## (10-10)-oriented AlVC2 surface (P63mc), 11.4 Å thick
DFT (PBEsol) results
remark: doubtful
work function: 5.18 eV

## Ga2AlP2As (P3m1)
PBE+D3 results
remark: doubtful
electron effective mass: 0.38 electron masses

## (101)-oriented defect stannite zinc indium selenide surface, 5.2 Å thick
PBE+D3 results
electron affinity: 4.89 eV

## HfGeZrTiO8 (P2)
DFT (PBEsol) results
shear modulus (Hill average): 52.21 GPa
Young's modulus (Hill average): 143.4 GPa
highest zone-centre vibration of the computed cell: 814.5 cm⁻¹
energy of mixing from Hf2ZrTiO8 and Ge2ZrTiO8 in the C222 structure: 7.938 meV/atom
Poisson's ratio (Hill average): 0.373
longitudinal speed of sound in a polycrystal: 6.695 km/s